crystal & space group & case & theory & result \\
\hline
CoAu & P4/mmm, #123 & (110) slab, 3.9 Å thick film & GGA-PBE & surface energy 1.20 J/m² \\
diaspore-type HGaO$_{2}$ & - & (010) slab, 4.5 Å thick film & revTPSS & ionization energy 8.46 eV \\